First-principles data

OH-terminated anatase TiO$_{2}$(001) (4.7 terminal OH nm⁻²), surface Ti atom (bonded to 5 O, and to Br of the adsorbate; 1.6 Å below the adsorbate-free surface's top heavy atom; one of 4 alike) beside intact adsorbed HfBr4, surface coverage 0.78 nm⁻²; PBEsol ΔSCF on r²SCAN+rVV10 geometries (remark: its lab check passed, but had no case like this; the real surface's full reconstruction is left out; its calibration, in a metal, may not carry over; less sure, as electrons probably drifted into a level that the hole pulls down; less sure for a transition metal in a compound); BE(Ti 2p3/2) relative to E$_{vac}$ of the surface prior to adsorption (single-line experimental calibration): 462.56 eV